Computed values

We ran PBE+D3(BJ) on GaSbTe3 (Cc, #9) (remark: doubtful: it includes the strain energy of another functional's geometry) and found that its formation enthalpy is -0.1 eV atom⁻¹.
We ran r2SCAN on TaNb5N6 (P-62m) (+0.8% biaxial strain in the (0001) plane) and found that its average DOS within approximately ±0.4 eV of the Fermi level is 0.185 states/eV per atom.
We ran r2SCAN on Cu2O (Pn-3m) (-0.75% biaxial strain in the (001) plane) and found that its calculated band-gap energy is 0.8 eV. When unstrained Cu2O (Pn-3m) is measured, the band gap is 2.2 eV (0 K).
When MgCdSn2O6 (R3, #146) (+3.6% shear strain between [11-20] and [0001]) is calculated with PBE (remark: doubtful), the directional harmonic mean hole mass ⟨1/m_h*⟩⁻¹ is 2.399 m_e.